crystal; space group; method; bulk modulus [GPa]
triclinic Sc5Se7; P-1; r²SCAN+rVV10; 61
monoclinic PaBa2P3; C2/m; DFT (r2SCAN); 59
tetragonal SnAg4Se5; I4/m; r²SCAN+rVV10; 71
tetragonal Co2HfB2; I4/mmm; DFT (r2SCAN); 263
tetragonal GaInCu2S4; I-42m; DFT (r2SCAN); 80
monoclinic Ga3MgSr2; Cm; DFT (r2SCAN); 41
tetragonal Cu8Ge; I4/mmm; DFT (r2SCAN); 156
triclinic Co16BeCa3O32; P1; r²SCAN+U; 107